First-principles data

Formula & Symmetry & Case & Method & Result \\
\hline
In$_{7}$AlP$_{8}$ & F$\bar{4}$3m, No. 216 & 2p core orbital of phosphorus, reference: CoP, in space group 62 & r2SCAN & electron binding energy with the valence band edge E$_{v}$ taken as zero 127.59 eV; BE shift -1.91 eV; initial-state contribution to the binding energy shift -2.28 eV; final-state contribution to the CLS 0.37 eV \\
H-type La2Si2O7 & P-1 & O 1s core level & HSE06 & electron binding energy with the valence band edge E$_{v}$ taken as zero 527.01 eV \\
GdTaO4 & P2/c & O 1s core level & HSE06 & electron binding energy with the valence band edge E$_{v}$ taken as zero 526.40 eV \\
quadruple perovskite SrCu$_{3}$Sn$_{4}$O$_{12}$ & - & 1s core orbital of oxygen, reference: IrO2, in space group 136 & r2SCAN & electron binding energy with the valence band edge E$_{v}$ taken as zero 528.87 eV; BE shift -1.13 eV; initial-state contribution to the binding energy shift -2.47 eV; final-state contribution to the CLS 1.33 eV \\
C$_{14}$H$_{18}$Ag$_{2}$I$_{4}$N$_{2}$ & P$\bar{1}$, No. 2 & 3d5/2 core orbital of silver & HSE06 & electron binding energy with the valence band edge E$_{v}$ taken as zero 364.82 eV \\
Ga$_{3}$BN$_{4}$ & Cm, No. 8 & 2p3/2 core orbital of gallium & HSE06 & electron binding energy with the valence band edge E$_{v}$ taken as zero 1112.62 eV \\
ZrGeO4 & I41/a & Zr 3d5/2 core level & HSE06 & electron binding energy with the valence band edge E$_{v}$ taken as zero 178.36 eV \\
Zn4Se3S & P-43m & S 2p3/2 core level & HSE06 & electron binding energy with the valence band edge E$_{v}$ taken as zero 160.62 eV \\